DFT results

* unsupported (112) thin film of I41/amd anatase TiO₂ with a thickness of 6 metal-atom layers, each face with 1 extra O in peroxide form per 29 Å² surface cell: r2SCAN+rVV10 (remark: not checked against measurements) tensile surface stress along the 5.34 Å in-plane lattice vector (compression negative) -0.63 N/m, surface stress σ_s perpendicular to the 5.34 Å cell vector (negative if compressive) -0.59 N/m, magnitude of the shear component of the surface stress along the 5.34 Å axis 0.00 N/m